Calculated properties

Q: What does harmonic transition-state theory on RPBE//rev-vdW-DF2 give for the reaction Mo(cyclo[CCHCHCHCH])CpCl2* → MoCpCl2* + cyclo[CCHCHCHCH]* on Mo(110) (remark: an adsorbate's ring lies on the surface, and has nearly left its metal)?
A: The log10 of the forward rate constant in s⁻¹ (200 °C) is 2.7, the log10 of the forward rate constant in s⁻¹ (300 °C) is 4.5 and the log10 of the forward rate constant in s⁻¹ (400 °C) is 5.7.

Q: What does harmonic transition-state theory on RPBE//rev-vdW-DF2 give for the reaction Ir(CH2CHCHCH2)(Cp)* → Ir(cyclo[CCHCHCHCH])(CH2CHCHCH2)* + H* on Ir(211) precovered with 7.7 O per nm² (1.82 nm² cell) (remark: may be too fast, as any rise to the separated fragments isn't counted; the reactant is unbound in this method, so this means little)?
A: The log10 of the forward rate constant in s⁻¹ (200 °C) is -0.9, the log10 of the forward rate constant in s⁻¹ (300 °C) is 1.5 and the log10 of the forward rate constant in s⁻¹ (400 °C) is 3.1.

Q: What does harmonic transition-state theory on optB88-vdW//rev-vdW-DF2 give for the reaction Co(Me-amd)2* + H* → Co(Me-amd)* + HMe-amd* on Co(0001) (HMe-amd: N,N'-dimethylacetamidine, Me-amd: N,N'-dimethylacetamidinate) (remark: the same calculation in rev-vdW-DF2 missed its lab check on barriers)?
A: The log10 of the forward rate constant in s⁻¹ (200 °C, per site at unit coverages) is -4.9, the log10 of the forward rate constant in s⁻¹ (300 °C, per site at unit coverages) is -1.4, the log10 of the forward rate constant in s⁻¹ (400 °C, per site at unit coverages) is 1.1 and the log10 of the backward rate constant in s⁻¹ (300 °C, per site at unit coverages) is 3.0.

Task: estimate the harmonic transition-state theory on rev-vdW-DF2 result for the reaction CF* → C* + F* on Rh(100) (remark: this method missed its lab check on barriers).
Answer: log10 of the forward rate constant in s⁻¹ (200 °C) 3.3, log10 of the forward rate constant in s⁻¹ (300 °C) 5.1, log10 of the forward rate constant in s⁻¹ (400 °C) 6.3 and log10 of the backward rate constant in s⁻¹ (300 °C, per site at unit coverages) 1.0

Q: What does harmonic transition-state theory on r2SCAN+rVV10//rev-vdW-DF2 give for the reaction Ru(CH3)Cp(CO)2* → Ru(CH3)(CO)2* + (Cp)* on Ru(0001) precovered with 6.3 CH3 per nm² (A = 1.59 nm²) (remark: the same calculation in rev-vdW-DF2 missed its lab check on clean surfaces' barriers; the layer rearranges into a higher form than its reference, and a lower one may exist; the search may have missed a lower arrangement of the layer; a lower path may have been missed; only an estimate, as no saddle converged; may be too fast, as any rise to the separated fragments isn't counted)?
A: The log10 of the forward rate constant in s⁻¹ (200 °C) is -8.4, the log10 of the forward rate constant in s⁻¹ (300 °C) is -4.5, the log10 of the forward rate constant in s⁻¹ (400 °C) is -1.7 and the log10 of the reaction probability per collision from the gas (300 °C, if the layer doesn't block it) is -10.5.

Q: What does harmonic transition-state theory on optB88-vdW//rev-vdW-DF2 give for the reaction MoH(Cp)* → Mo(Cp)* + H* on Si-terminated Mo5Si3(110) (remark: the same calculation in rev-vdW-DF2 missed its lab check on barriers)?
A: The log10 of the forward rate constant in s⁻¹ (200 °C) is 12.6, the log10 of the forward rate constant in s⁻¹ (300 °C) is 12.7, the log10 of the forward rate constant in s⁻¹ (400 °C) is 12.7 and the log10 of the backward rate constant in s⁻¹ (300 °C, per site at unit coverages) is 11.8.

Q: What does harmonic transition-state theory on rev-vdW-DF2 give for the reaction Al(CH3)2Cl* → Al(CH3)Cl* + CH3* on Al-terminated RuAl(100) precovered with 1.9 tmm per nm² (1.07 nm² cell, tmm: trimethylenemethane) (remark: this method missed its lab check on clean surfaces' barriers; the barrier may be too high, as the path starts above the reactants' lowest state; no saddle, and the path may rise further; may be too fast, as any rise to the separated fragments isn't counted)?
A: The log10 of the forward rate constant in s⁻¹ (200 °C) is 1.9, the log10 of the forward rate constant in s⁻¹ (300 °C) is 3.7, the log10 of the forward rate constant in s⁻¹ (400 °C) is 4.9 and the log10 of the reaction probability per collision from the gas (300 °C, if the layer doesn't block it) is -0.3.

Task: estimate the harmonic transition-state theory on r2SCAN+rVV10//rev-vdW-DF2 result for the reaction TiCpCl3* + SiCl3* → TiCpCl2* + SiCl4* on Si/Ti-terminated C54-TiSi2(131) (axes a < b < c) (remark: the same calculation in rev-vdW-DF2 missed its lab check on barriers; only an estimate, as no saddle converged).
Answer: log10 of the forward rate constant in s⁻¹ (200 °C, per site at unit coverages) 3.8, log10 of the forward rate constant in s⁻¹ (300 °C, per site at unit coverages) 5.5, log10 of the forward rate constant in s⁻¹ (400 °C, per site at unit coverages) 6.7 and log10 of the backward rate constant in s⁻¹ (300 °C, per site at unit coverages) 13.1

Task: estimate the harmonic transition-state theory on r2SCAN+rVV10//rev-vdW-DF2 result for the elementary step MoH₂(ads) + H(ads) → MoH(ads) + H₂(ads) on tetragonal MoSi₂(110) (Mo/Si termination) (remark: the same calculation in rev-vdW-DF2 missed its lab check on barriers; the saddle has no imaginary mode on a rigid slab).
Answer: log10 of the forward rate constant in s⁻¹ (200 °C, per site at unit coverages) 5.0, log10 of the forward rate constant in s⁻¹ (300 °C, per site at unit coverages) 6.2, log10 of the forward rate constant in s⁻¹ (400 °C, per site at unit coverages) 7.1 and log10 of the backward rate constant in s⁻¹ (300 °C, per site at unit coverages) 12.5

Task: estimate the harmonic transition-state theory on r2SCAN+rVV10//rev-vdW-DF2 result for the reaction SiH4* → SiH3* + H* on Ni/Si-terminated NiSi(111) precovered with 1.9 (EtCp) per nm² (1.54 nm² cell) (remark: the same calculation in rev-vdW-DF2 missed its lab check on clean surfaces' barriers; an adsorbed state may be short-lived; the saddle has no imaginary mode on a rigid slab).
Answer: log10 of the forward rate constant in s⁻¹ (200 °C) 10.4, log10 of the forward rate constant in s⁻¹ (300 °C) 10.5 and log10 of the forward rate constant in s⁻¹ (400 °C) 10.6

Q: What does harmonic transition-state theory on RPBE//rev-vdW-DF2 give for splitting of CoH(PF₃)* into CoH* + PF₃* on the mixed cobalt/silicon-terminated CoSi₂(110) surface?
A: The log10 of the forward rate constant in s⁻¹ (200 °C) is 8.0, the log10 of the forward rate constant in s⁻¹ (300 °C) is 8.9, the log10 of the forward rate constant in s⁻¹ (400 °C) is 9.5 and the log10 of the backward rate constant in s⁻¹ (300 °C, per site at unit coverages) is 2.0.

Q: What does harmonic transition-state theory on rev-vdW-DF2 give for the reaction Si(CH3)3(OH)* → Si(CH3)2(OH)* + CH3* on W(110) (remark: this method missed its lab check on barriers)?
A: The log10 of the forward rate constant in s⁻¹ (200 °C) is 3.4, the log10 of the forward rate constant in s⁻¹ (300 °C) is 4.8, the log10 of the forward rate constant in s⁻¹ (400 °C) is 5.9, the log10 of the backward rate constant in s⁻¹ (300 °C, per site at unit coverages) is -3.1 and the log10 of the reaction probability per collision from the gas (300 °C) is -3.2.

Task: estimate the harmonic transition-state theory on r2SCAN+rVV10//rev-vdW-DF2 result for the elementary step CNH* + * → CN* + H* on Ni₂Al₃(101̄1) with Al termination (remark: the same calculation in rev-vdW-DF2 missed its lab check on barriers).
Answer: log10 of the forward rate constant in s⁻¹ (200 °C) -3.6, log10 of the forward rate constant in s⁻¹ (300 °C) -0.6, log10 of the forward rate constant in s⁻¹ (400 °C) 1.5 and log10 of the backward rate constant in s⁻¹ (300 °C, per site at unit coverages) -2.4

Q: What does harmonic transition-state theory on rev-vdW-DF2 give for the step Ni(CH₂CHCH₂)₂* → Ni(CH₂CHCH₂)(CH₂CHCH)* + H* on H-precovered NiAl(110) (Al/Ni termination, 10.7 H nm⁻²) (A = 0.94 nm²) (remark: this method missed its lab check on clean surfaces' barriers; the layer rearranges into a higher form than its reference, and a lower one may exist; may be too fast, as any rise to the separated fragments isn't counted)?
A: The log10 of the forward rate constant in s⁻¹ (200 °C) is 0.1, the log10 of the forward rate constant in s⁻¹ (300 °C) is 2.3, the log10 of the forward rate constant in s⁻¹ (400 °C) is 3.9 and the log10 of the reaction probability per collision from the gas (300 °C, if the layer doesn't block it) is -9.1.

Q: What does harmonic transition-state theory on r2SCAN+rVV10//rev-vdW-DF2 give for the reaction SiH₄* + F* -> SiH₃* + HF* on silicon-terminated ZrSi₂(021) (axis order c < a < b) (remark: the same calculation in rev-vdW-DF2 missed its lab check on barriers; only an estimate, as no saddle converged)?
A: The log10 of the forward rate constant in s⁻¹ (200 °C, per site at unit coverages) is 1.9, the log10 of the forward rate constant in s⁻¹ (300 °C, per site at unit coverages) is 3.7, the log10 of the forward rate constant in s⁻¹ (400 °C, per site at unit coverages) is 5.0 and the log10 of the backward rate constant in s⁻¹ (300 °C, per site at unit coverages) is 6.2.

Task: estimate the harmonic transition-state theory on r2SCAN+rVV10//rev-vdW-DF2 result for AlHF₂* → AlHF* + F* on Pt(111) (remark: the same calculation in rev-vdW-DF2 missed its lab check on barriers; no saddle was found on the path).
Answer: log10 of the forward rate constant in s⁻¹ (200 °C) 0.1, log10 of the forward rate constant in s⁻¹ (300 °C) 2.5, log10 of the forward rate constant in s⁻¹ (400 °C) 4.2, log10 of the backward rate constant in s⁻¹ (300 °C, per site at unit coverages) 13.1 and log10 of the reaction probability per collision from the gas (300 °C) -2.6

Q: What does harmonic transition-state theory on optB88-vdW//rev-vdW-DF2 give for the reaction AlClF* → AlF* + Cl* on Al-terminated D023-ZrAl3(110) (remark: the same calculation in rev-vdW-DF2 missed its lab check on barriers)?
A: The log10 of the forward rate constant in s⁻¹ (200 °C) is 8.8, the log10 of the forward rate constant in s⁻¹ (300 °C) is 9.6, the log10 of the forward rate constant in s⁻¹ (400 °C) is 10.1 and the log10 of the backward rate constant in s⁻¹ (300 °C, per site at unit coverages) is 11.5.

Task: estimate the harmonic transition-state theory on rev-vdW-DF2 result for the reaction HCl* → Cl* + H* on Si-terminated NbSi2(10-12) precovered with 9.1 Cl per nm² (1.53 nm² cell) (remark: this method missed its lab check on clean surfaces' barriers; the surface itself rearranges; the layer rearranges into a lower form than its reference; the layer has a lower arrangement that the search missed; counts from the reactant's rearranged layer; the search may have missed a lower arrangement of the layer; may include a further rebuilding of the surface).
Answer: log10 of the forward rate constant in s⁻¹ (200 °C) 2.6, log10 of the forward rate constant in s⁻¹ (300 °C) 4.0 and log10 of the forward rate constant in s⁻¹ (400 °C) 5.1

Task: estimate the harmonic transition-state theory on rev-vdW-DF2 result for the reaction Sc(acac)3* → Sc(CH3C(O)CHC(CH2)O)(acac)2* + H* on Sc/Si-terminated ScSi(010) (axes c < a < b) (acac: acetylacetonate) (remark: this method missed its lab check on barriers).
Answer: log10 of the forward rate constant in s⁻¹ (200 °C) 6.8, log10 of the forward rate constant in s⁻¹ (300 °C) 7.9, log10 of the forward rate constant in s⁻¹ (400 °C) 8.8, log10 of the backward rate constant in s⁻¹ (300 °C, per site at unit coverages) 3.8 and log10 of the reaction probability per collision from the gas (300 °C) 0.0

Q: What does harmonic transition-state theory on RPBE//rev-vdW-DF2 give for the elementary step TaF₅* → TaF₄* + F* on TaSi₂(101̄2) (Si termination) with N(CH₃)₂ pre-adsorbed at 3.9 per nm² (A = 1.53 nm²) (remark: the layer rearranges into a higher form than its reference, and a lower one may exist; may be too fast, as any rise to the separated fragments isn't counted; the reactant is unbound in this method, so this means little)?
A: The log10 of the forward rate constant in s⁻¹ (200 °C) is -20.5, the log10 of the forward rate constant in s⁻¹ (300 °C) is -15.1 and the log10 of the forward rate constant in s⁻¹ (400 °C) is -11.3.

Q: What does harmonic transition-state theory on RPBE//rev-vdW-DF2 give for the reaction Cu(hfac)(vtms)* → Cu(hfac)* + vtms* on Al-terminated θ-CuAl2(001) precovered with 1.6 CH3CH(CH2)CH3 per nm² (1.83 nm² cell, hfac: hexafluoroacetylacetonate, vtms: vinyltrimethylsilane, SiC5H12) (remark: the layer has a lower arrangement that the search missed; the barrier may be too high, as the path starts above the reactants' lowest state; the saddle has no imaginary mode on a rigid slab; the layer rearranges into a lower form than its reference; may be too fast, as any rise to the separated fragments isn't counted)?
A: The log10 of the forward rate constant in s⁻¹ (200 °C) is 3.4, the log10 of the forward rate constant in s⁻¹ (300 °C) is 5.1, the log10 of the forward rate constant in s⁻¹ (400 °C) is 6.4 and the log10 of the reaction probability per collision from the gas (300 °C, if the layer doesn't block it) is -5.8.

Q: What does harmonic transition-state theory on RPBE//rev-vdW-DF2 give for the surface reaction NH₃(ads) + F(ads) → NH₂(ads) + HF(ads) on Si-terminated HfSi(210) (lattice parameters b < c < a)?
A: The log10 of the forward rate constant in s⁻¹ (200 °C, per site at unit coverages) is -9.8, the log10 of the forward rate constant in s⁻¹ (300 °C, per site at unit coverages) is -6.0, the log10 of the forward rate constant in s⁻¹ (400 °C, per site at unit coverages) is -3.4 and the log10 of the backward rate constant in s⁻¹ (300 °C, per site at unit coverages) is 10.0.

Task: estimate the harmonic transition-state theory on r2SCAN+rVV10//rev-vdW-DF2 result for the dissociation of adsorbed Si₃H₈ into adsorbed SiH₃SiH₂ and SiH₃ on Si-terminated Mo₃Si(110) with 17.0 preadsorbed O atoms per nm² (A = 1.35 nm²) (remark: the same calculation in rev-vdW-DF2 missed its lab check on clean surfaces' barriers; the surface itself rearranges; the layer rearranges into a lower form than its reference; an adsorbed state may be short-lived; it may split as it lands; the layer has a lower arrangement that the search missed; the program warned about an electronic state; counts from the reactant's rearranged layer; the top may be too high, as its layer is in a higher form than the reactant's; the search may have missed a lower arrangement of the layer; may include a further rebuilding of the surface; no saddle, and the path may rise further).
Answer: log10 of the forward rate constant in s⁻¹ (200 °C) -18.9, log10 of the forward rate constant in s⁻¹ (300 °C) -13.1 and log10 of the forward rate constant in s⁻¹ (400 °C) -9.1

Q: What does harmonic transition-state theory on rev-vdW-DF2 give for HCHO(ads) → HCO(ads) + H(ads) on Ti₅Si₃(0001) with mixed Si/Ti termination (remark: this method missed its lab check on barriers; the program warned about an electronic state)?
A: The log10 of the forward rate constant in s⁻¹ (200 °C) is 6.0, the log10 of the forward rate constant in s⁻¹ (300 °C) is 7.2, the log10 of the forward rate constant in s⁻¹ (400 °C) is 8.1, the log10 of the backward rate constant in s⁻¹ (300 °C, per site at unit coverages) is -4.0 and the log10 of the reaction probability per collision from the gas (300 °C) is 0.0.

Task: estimate the harmonic transition-state theory on RPBE//rev-vdW-DF2 result for AlH(CH₃)₂Cl* → Al(CH₃)₂Cl* + H* on Al/Cu-terminated η2-CuAl(001) (axes b < c < a).
Answer: log10 of the forward rate constant in s⁻¹ (200 °C) 5.4, log10 of the forward rate constant in s⁻¹ (300 °C) 6.5, log10 of the forward rate constant in s⁻¹ (400 °C) 7.3 and log10 of the backward rate constant in s⁻¹ (300 °C, per site at unit coverages) 8.6

Q: What does harmonic transition-state theory on r2SCAN+rVV10//rev-vdW-DF2 give for the reaction Hf(MeCp)2(NH)* + H* → Hf(MeCp)(NH)* + MeCpH* on Hf/N-terminated HfN(100) (MeCpH: 1-methylcyclopentadiene) (remark: the same calculation in rev-vdW-DF2 missed its lab check on barriers; an adsorbate's ring lies on the surface, and has nearly left its metal; the barrier may be far too high, as the path may not begin at the reactant's lowest pose; only an estimate, as no saddle converged)?
A: The log10 of the forward rate constant in s⁻¹ (200 °C, per site at unit coverages) is -5.2, the log10 of the forward rate constant in s⁻¹ (300 °C, per site at unit coverages) is -2.0 and the log10 of the forward rate constant in s⁻¹ (400 °C, per site at unit coverages) is 0.2.

Q: What does harmonic transition-state theory on RPBE//rev-vdW-DF2 give for the reaction Al(CH3)2Cl* → Al(CH3)2* + Cl* on Al/Sc-terminated Al3Sc(111) precovered with 8.6 CH3 per nm² (1.16 nm² cell) (remark: may be too fast, as any rise to the separated fragments isn't counted; the reactant is unbound in this method, so this means little)?
A: The log10 of the forward rate constant in s⁻¹ (200 °C) is -10.0, the log10 of the forward rate constant in s⁻¹ (300 °C) is -6.3 and the log10 of the forward rate constant in s⁻¹ (400 °C) is -3.6.

Q: What does harmonic transition-state theory on r2SCAN+rVV10//rev-vdW-DF2 give for the reaction Cu(Cp)* + O* → Cu(cyclo[CCHCHCHCH])* + OH* on Cu(111) (remark: the same calculation in rev-vdW-DF2 missed its lab check on barriers)?
A: The log10 of the forward rate constant in s⁻¹ (200 °C, per site at unit coverages) is 2.9, the log10 of the forward rate constant in s⁻¹ (300 °C, per site at unit coverages) is 4.6 and the log10 of the forward rate constant in s⁻¹ (400 °C, per site at unit coverages) is 5.7.